Simulation summary

1. rhombohedral InGaO3 (#148): PBE0@PBE theoretical smallest direct gap 3.844 eV [experiment: InGaO3 (β-Ga2O3 type, C2/m): band gap 3.3 eV (approximate)]
2. trigonal PbAs2O6 (#162): PBEsol (remark: doubtful: it includes the strain energy of another functional's geometry) heat of formation -1.34 eV per atom